Computed values

* one adsorbed palladium atom on a dimerized Si(100)-(2×1) surface whose dimer atoms each carry a single hydrogen atom: HSE06//r2SCAN+rVV10 (remark: the same calculation in r2SCAN+rVV10 missed its lab check on barriers; the adatom is metastable, as it's lower once it enters or rearranges the surface) ΔE$_{hop}$, easy direction 0.492 eV, hopping diffusion barrier along the second easiest direction 0.525 eV